Calculated properties

With harmonic transition-state theory on rev-vdW-DF2, we obtain for the reaction Rh(cod)(Cp)* + O* → Rh(cod)* + cyclo[CH(O)CHCHCHCH]* on Rh(211) (cod: 1,5-cyclooctadiene) (remark: this method missed its lab check on barriers; only an estimate, as no saddle converged) a log10 kb (s⁻¹ per site, unit coverages) at 300 °C of -4.1.
With LAK on r²SCAN geometries, we obtain for an O atom (bonded to 3 Ga; 2.78 Å from the defect) at an O vacancy (charge +2; the missing O was bonded to 3 Ga; nearest metals Ga at 1.6 Å, Ga at 2.5 Å, Ga at 2.7 Å, Ga at 3.2 Å and Ga at 3.3 Å) in amorphous Ga2O3 (remark: such values missed their lab check; a learned potential made the glass) a ¹⁷O quadrupole coupling constant (C_Q) of 5.66 MHz.
Calculations on an ordered monolayer of the phosphonic acid C6H6F9O3P (R-PO(OH)2 → RPO3H* + ½ H2, R = 1H,1H,2H,2H-perfluorohexyl) on clean Ir(111) (grafting density 3.14 molecules/nm², 2 per simulation cell) with rev-vdW-DF2 (remark: this kind of calculation missed its lab check; such tilts were far too large) yield a tail tilt ⟨θ⟩ from the surface normal of 51 °.
With rev-vdW-DF2, we obtain for SiHI₂ on Si-terminated C54 TiSi₂(111) with preadsorbed CH₃ (10.3 nm⁻²) (cell cross-section 1.36 nm^2) (remark: this method missed its lab check on clean surfaces; the surface itself rearranges; includes a transfer of charge that depends on the cell, and is probably overstated; the layer has a lower arrangement that the search missed; may include a further rebuilding of the surface; it binds differently on the clean surface) a change in E_ads with respect to the pristine surface (positive = less strongly bound) of 1.60 eV.
With HSE06, we obtain for the (Nb_Hf–N_O) defect complex in baddeleyite-type HfO₂ (most favourable atomic arrangement for each defect charge) (remark: the supercell may bias an open shell's anisotropy; not checked against measurements) a ∂E^f/∂ε_biax, (001) plane, tensile ε > 0, q = -1, EF = VBM of -40 meV/% and a strain derivative of the defect formation energy under uniaxial tension along [100], charge state -1, Fermi level at the VBM of -48 meV/%.
Calculations on the reaction CH₂OH* → CHOH* + H* on Si-terminated ZrSi₂(021) (axes c < a < b) with r²SCAN+rVV10//rev-vdW-DF2 (remark: the same calculation in rev-vdW-DF2 missed its lab check) yield an intrinsic activation energy of the surface step, from the adsorbed reactant of 1.30 eV.
With r²SCAN+rVV10 on rescaled r²SCAN geometries, we obtain for O trapped at a vacancy of P in MoP in P-6m2 (O next to 3 Mo, including the vacancy's formation, O taken from H2O with release of H2, removed P referred to the pure element) (remark: not checked against measurements) a dissolution energy neglecting zero-point vibrations of 3.17 eV and a ZPE-corrected solution energy (ZPE from r2SCAN) of 2.94 eV.
With LAK with a full core hole on r²SCAN geometries, we obtain for an O atom (neighbours Ga at 1.85 Å (which has 4 O), Zn at 2.02 Å (4 O), Ga at 2.15 Å (6 O), In at 2.17 Å (5 O); 3.77 Å from the defect) at an O vacancy (charge +2; the missing O was bonded to 1 In, 2 Ga and 1 Zn; nearest metals In at 2.0 Å, Ga at 2.0 Å, Zn at 2.2 Å, Ga at 2.4 Å and Ga at 3.4 Å) in a-InGaZnO (In:Ga:Zn = 2:3:1) (1 eV broadening, energies calibrated against the measured ZnO peak) (remark: such values missed their lab check; a learned potential made the glass; includes a lasting rearrangement of the glass) a photon energy at which the O K-edge absorption cross section first reaches 0.25 Mb of 532.53 eV, an intensity-weighted mean energy of the O K-edge absorption (528–548 eV) of 538.53 eV, an O K-edge XANES peak energy (peak 1 of 2) of 534.5 eV and a hν at the 2nd of 2 O K-edge absorption maxima of 543.1 eV.
With rev-vdW-DF2//r²SCAN+rVV10, we obtain for the reaction B(C2H5)2* → BC2H5* + H* + C2H4(g) (β-hydride elimination; the group's β H atom goes to a surface Ge atom that is three or more bonds from its site) at the two atoms of one dimer (Ge-B(C2H5)2 and Ge-H) on clean Ge(001)-(2×1) apart from the reaction site (periodic surface cell, 2.56 nm²) (remark: not checked against measurements) a reaction energy including product desorption of 2.30 eV.
Calculations on the band of the Mo-C stretch of C bonded to Mo and O (one mode per cell) at the reacting site after the step Mo(CO)6 → Mo(CO)5* + CO* on clean Cu(111) (supercell cross-section 0.9 nm²) with rev-vdW-DF2 (remark: not checked against measurements; the product may have lower forms) yield an IIR per cell (E ⊥ surface) of 0.2 km/mol.
With DD-PBE0, we obtain for H_i defect in amorphous In-Mg oxide, cation ratio In:Mg = 5:1 (number of atoms: 145, sample index: 3, Fermi level: CBM, reference: ½H₂) (remark: a learned potential made the glass; the activation energy is too high, to judge by measurements on In-Ga-Zn oxides) a sum of the lowest formation energy and the long-range migration barrier, charge +1 of 0.24 eV.
With optB88-vdW//rev-vdW-DF2, we obtain for the overall reaction WF₆(g) + 6 Al(CH₃)₃(g) → W(s) + 6 Al(CH₃)₂F(g) + 3 C₂H₆(g) (remark: this method missed its lab check, putting depositions too far uphill) a reaction energy from total electronic energies of -7.57 eV, a reaction free energy ΔG(T = 200 °C, pi = 1 bar for each gas) of -8.36 eV, a reaction free energy ΔG(T = 300 °C, pi = 1 bar for each gas) of -8.57 eV and a reaction free energy ΔG(T = 400 °C, pi = 1 bar for each gas) of -8.77 eV.
Calculations on Ta at the coincidence interface of Ir(111) with Ta-terminated WC-type TaN(0001) (substitutional at the Ir site under greatest compression, 1.02 nm² per solute, 16:13 supercell matching, rotation 13.9°, in-plane strain in TaN of 2.7% and 2.7%) with r2SCAN (remark: not checked against measurements; an idealized interface, with no sites tried inside the TaN) yield an energy of the segregated solute minus that of the solute on a substitutional site in bulk Ir of 0.39 eV.
Calculations on Mn on C's site in 4H-SiC (4H polytype, quasi-cubic (k) C site, charge +1, 2 unpaired electrons, Mn relaxed off the site, like an interstitial beside a vacancy) with r2SCAN yield a manganese–silicon separation (3 closest Si atoms neighbouring Mn or its initial position) of 2.14 Å, a Mn–Si stretching force constant for the 3 nearest Si atoms among the neighbors of Mn and of its initial site of 14.9 eV/Å², a distance r(Mn–C) to the nearest C (counting atoms neighbouring Mn or its initial position) of 2.29 Å, a Mn–C stretching force constant for the nearest C among the neighbors of Mn and of its initial site of 2.7 eV/Å², an interatomic distance from Mn to each of its 2nd to 3rd nearest C among the neighbours of Mn and of its original site of 2.32 Å and a Mn–C bond-stretching force constant k (2nd–3rd closest C among the neighbours of Mn and of its original site) of 2.1 eV/Å².
Calculations on the aqueous cleavage of the Si-O bond of Si(OH)3-OSO2OH (a cluster model of SiO2 in sulfuric acid) by HO2⁻ (keeping its O-O bond) (3 added explicit waters, c(etchant) = 1 mol/L, along the associative path) with B3LYP-D4/C-PCM (remark: this method missed its lab check) yield an increase in Gibbs energy at 25 °C across the pair of points setting the barrier in ωB97M-V of 57.9 kJ mol⁻¹.
Calculations on the reaction Ru(cymene)(chd)* + O* → Ru(cyclo[C(C(CH3)2)CHCHC(CH3)CHCH])(chd)* + OH* on Ru(0001) precovered with 5.0 O per nm² (1.59 nm² cell, chd: 1,3-cyclohexadiene, cymene: p-cymene) with rev-vdW-DF2 yield a length of the breaking C-H bond in the transition state of 1.66 Å, a forming H-O bond distance at the TS of 1.03 Å, an abs(ν_imag) at the TS, rigid slab of 205 1/cm, a net adsorbate charge at the transition state from Bader analysis of -0.50 e and a ZPVE correction to the forward barrier height of -0.19 eV.
With rev-vdW-DF2, we obtain for interstitial F in the subsurface of Si-terminated PtSi(011) (b < a < c setting, least strongly bound F of an adlayer of 5.1 nm⁻² (4/cell), others kept on the surface, lowest-energy subsurface site ≤ 2.37 Å deep) (remark: this method missed its lab check on pure metals) a ΔE vs. F(ads) of 3.31 eV.
Calculations on a C atom (in C8H19HfN2O2; bonded to 2 O and C) of the adsorbed product of the step O-Hf(NEtMe)3* + AcOH → O-Hf(NEtMe)2(OAc)* + HNEtMe (earlier: Hf(NEtMe)4 binds at O-H and loses NEtMe as HNEtMe) on SiO₂(101) (α-cristobalite, single SiOH: 4.9 nm⁻²) (adsorbed at an areal density of 0.61/nm²) with r²SCAN ΔSCF on r²SCAN+rVV10 geometries (remark: not checked against measurements; the product may have lower forms) yield a C 1s BE shift due to initial-state effects (ref. C bound to 2 O and C in AcOH vapour) of 0.61 eV.
Calculations on Sc on Al's site in alpha-Al2O3 in R-3c (in its lowest form at each charge) with HSEsol (remark: not checked against measurements) yield a transition level ε(+/0) measured from the VBM of 0.12 eV, a shift per unit pressure of the (+1/0) defect level measured from the valence band edge, ET − EV of -10 meV/GPa and a shift per unit pressure of the (+1/0) trap depth measured from the conduction band edge, EC − ET of 60 meV/GPa.
With transition-state theory on r²SCAN+rVV10 with RPBE's prefactor, we obtain for a single Ti adatom at a B step (with a triangular microfacet) of Co(0001) (remark: this method missed its lab check on barriers; the search for paths was incomplete; only a scale, as the barrier is under 3 kT) a Γ_edge per path for hops along the step foot at 100 °C of 1.3e+11 s⁻¹, a Γ_edge per path for hops along the step foot at 250 °C of 2.9e+11 s⁻¹ and a Γ_edge per path for hops along the step foot at 400 °C of 4.4e+11 s⁻¹.
Calculations on the (V_O–Sc_Zr) defect complex in monoclinic ZrO₂ (charge +2, spin 1/2, on the O site with 3 Zr at a mean 2.09 Å, about C1 symmetry, nucleus: Zr with 6 O at 2.03 to 2.26 Å, 3.61 Å from the atom with the most spin) with HSE06 (remark: the isotropic part is numerically unsure by about 3 MHz; the isotropic part lacks core polarization) yield a zirconium-91 principal hyperfine coupling (smallest in magnitude) of 0.98 MHz, an A(⁹¹Zr) principal value (middle in magnitude) of 1.72 MHz and an A(⁹¹Zr) principal value (largest in magnitude) of 1.97 MHz.
With r²SCAN+rVV10, we obtain for the etch step (*As)2(*AsH)GaCl → the surface without it + GaCl(g) (GaCl leaving; once the site has reacted with 1 HCl) on bare GaAs(110) slab (supercell cross-section 1.35 nm²) (remark: a structure isn't fully relaxed; it's only for a move to another site; the saddle may be that of another motion; charges from the smooth valence density) an AIM atomic charge of the reacting Ga at the TS geometry of 0.77 e.
Calculations on an In atom (bonded to 4 O and 1 H; to 4 O without the defect; 1.87 Å from the defect) at an O vacancy holding one H (charge +1; as H on metal; the missing O was bonded to 1 In and 3 Zn; nearest metals Zn at 1.7 Å, In at 1.9 Å, Zn at 2.2 Å, Zn at 2.7 Å and In at 3.3 Å) in a-In-Zn-O (cation ratio In:Zn = 1:2) with HSE06 on r²SCAN geometries (remark: such values missed their lab check, which had only other elements; a learned potential made the glass) yield an indium-115 quadrupolar coupling C_Q of -198 MHz.
Calculations on the gas-phase dissociative electron attachment e⁻ + TaCl5(NH3) → TaCl5⁻ + NH3 with CCSD(T)//ωB97X-D3(BJ) (remark: not checked against measurements) yield a 0 K thermochemical threshold energy of -1.37 eV.